Computed values

Rb3Ba2Cu2 [P-6m2] by r2SCAN meta-GGA => E_f 0.01 eV per atom
VO2(M1) [P21/c], (011) surface by r2SCAN meta-GGA => work function φ 5.76 eV [measured: VO2 (P21/c): work function = 4.81 eV]
TbB2C [Pbam] by phonons alone in r2SCAN, at 300 K => electron mean free path λ at room temperature (r2SCAN) 7.5 nm
Na3Mg6GaP6O24 [R-3c], element: Mg by a learned potential, harmonic, on a structure that the potential relaxed and DFT didn't => frequency of the softest zone-centre optic mode with a machine-learning interatomic potential (negative when imaginary) 87 cm⁻¹, MLIP highest zone-center phonon frequency without the non-analytical correction 1168 cm⁻¹, lowest phonon frequency at cell-doubling wavevectors from a machine-learning potential (negative if imaginary) 84 cm⁻¹, frequency of the most unstable phonon mode with a machine-learned interatomic potential (negative, or 0 if all modes are stable) 0 cm⁻¹, maximum phonon frequency (machine-learning potential) 1186 cm⁻¹, mean phonon frequency ⟨ω⟩ (MLIP) 488 cm⁻¹
TlBiS4 [Pcca], temperature: 900, bands: hse06, doping: 19 by Boltzmann transport with scattering in proportion to the density of states (r2SCAN's bands fitted to HSE06's, with spin-orbit coupling) => Seebeck coefficient α at 900 K for 10¹⁹ cm⁻³ electron doping with relaxation time τ ∝ 1/DOS -165 μV/K, S (p = 10¹⁹ cm⁻³, T = 900 K, 1/τ ∝ DOS) 192 μV/K
AuZn2 (110) [I4/mmm] by r2SCAN meta-GGA => work function φ 4.61 eV
lithium molybdate (Li2MoO4) [Fd-3m], (100) face by DFT (PBEsol) => VBM depth below vacuum 7.44 eV
CuGe2P3 [Cc] by r2SCAN+rVV10 => calculated band gap 0.19 eV [measured: CuGe2P3 (phase not stated): band gap = 0.9 eV (298 K)]
hafnium pyrophosphate (HfP2O7) [P21] by r2SCAN meta-GGA => ρ 4.00 g/cm³, decomposition energy ΔEd (compound minus competing phases) 18 meV/atom, E_coh 6.17 eV per atom [measured: HfP2O7 (Pa-3): density = 4.278 g/cm³ (X-ray)]
RbCuSe4 [P212121] by r2SCAN+rVV10 => shear modulus G 14 GPa, elastic modulus (E) 34 GPa
BeHfO3 [R-3c] by r2SCAN meta-GGA => shear modulus G 111 GPa, elastic modulus (E) 285 GPa
SrNiCuP2 (116) [I-4m2], no spin by r2SCAN meta-GGA (remark: perhaps lowered by a distortion) => γ_surf 0.73 J/m^2
La2BiFe3O9 [P3c1] by r2SCAN+U => largest atomic magnetic moment 3.93 μB, saturation magnetization 0.00 T, energy gain of the FM state over the most stable alternative spin configuration -238 meV per magnetic atom
AgIn3Sb2Te2 [P-4m2] by HSEsol => calculated minimum vertical gap between the valence and conduction bands 0.44 eV, calculated energy gap including spin-orbit interaction 0.21 eV, ρ 5.91 g/cm³, decomposition energy ΔEd (compound minus competing phases) 7 meV/atom
Cu7SnS8 [F-43m] by r2SCAN meta-GGA => polarization-dependent reflectance difference (555 nm) 0 points
NdYO2(O2) [Cm] by r2SCAN meta-GGA => E_f -3.14 eV per atom
molybdenum ditelluride (MoTe2) [R-3m], temperature: 600, bands: hse06, carriers: holes, doping: 19 by strained cells' stresses (r2SCAN+rVV10) => longitudinal modulus M passed to AMSET 68 GPa
GeBrCl [R3m] by r2SCAN, of the electrons alone, at long wavelengths => birefringence Δn 0.501, n 2.179
Be2B2O5 [Cmc21] by r2SCAN meta-GGA => E_f -2.69 eV per atom
Ba6Sr4Mg2Ga2OsTa2W3O30 [Immm] by r2SCAN+U => static dielectric constant κ 30.9
Pd6Ga2O9 [F222] by r2SCAN with the gap of HSE06, with independent particles => imaginary part of the film's refractive index at 193 nm 1.08, optical constant n of the film at a wavelength of 193 nm 2.79
Ba5Pd4Cu4 [R-3m] by r2SCAN+rVV10 => exfoliation energy per unit area 34.5 meV/Å², exfoliation energy without dispersion correction 25.6 meV/Å²
Sc3Ti4N8 (01-12) [R-3m] by r2SCAN meta-GGA => γ_surf 1.23 J/m^2
W3Si2O13 [P-1] by r2SCAN+U => magnetic moment per atom 0.00 μB/atom
CuPd4O5 [P42/m], temperature: 300 by Boltzmann equation in PET-MAD, on a structure that the potential relaxed and DFT didn't => average κL at room temperature (MLIP, BTE) 33.15 W m-1 K-1, lattice contribution to the thermal conductivity at room temperature, maximum over all directions (Boltzmann transport, machine-learnt potential) 34.22 W m-1 K-1, smallest principal value of the MLIP-based BTE lattice thermal conductivity tensor at room temperature 32.61 W m-1 K-1, κL,max/κL,min at room temperature (MLIP, BTE) 1.05, MLIP-BTE average κ_lat at room temperature with no isotope scattering 35.13 W m-1 K-1, average fractional linewidth Γ/ω at room temperature from the phonon BTE with an ML potential 0.63 %
Ba4CoOs2O12 [R-3m] by r2SCAN, with independent particles => imaginary part of the film's refractive index at 248 nm 0.43, optical constant n of the film at a wavelength of 248 nm 1.65
NaInO2 [I41/amd], temperature: 300 by Boltzmann equation in PET-MAD, on a structure that the potential relaxed and DFT didn't => average κL at room temperature (MLIP, BTE) 9.66 W m-1 K-1, lattice contribution to the thermal conductivity at room temperature, maximum over all directions (Boltzmann transport, machine-learnt potential) 10.06 W m-1 K-1, smallest principal value of the MLIP-based BTE lattice thermal conductivity tensor at room temperature 8.85 W m-1 K-1, κL,max/κL,min at room temperature (MLIP, BTE) 1.14, MLIP-BTE average κ_lat at room temperature with no isotope scattering 9.66 W m-1 K-1, average fractional linewidth Γ/ω at room temperature from the phonon BTE with an ML potential 2.84 %
HfTaC2 [R-3m] by r2SCAN, from the Fermi surface => directionally averaged Drude plasma energy 6.43 eV
CdTaNbO6 [P3] by r2SCAN meta-GGA => shear modulus G 52 GPa, elastic modulus (E) 138 GPa
strontium metatantalate (SrTa2O6) [P4/mmm] by HSE06 hybrid DFT => calculated band gap 3.63 eV [measured: SrTa2O6 (phase not stated): band gap = 4.4 eV (powder)]
Ti3Nb2C3N2 [P63mc] by r2SCAN meta-GGA => compression modulus 291 GPa
LiSr2Ge3 [Fddd] by r2SCAN+rVV10 => compression modulus 45 GPa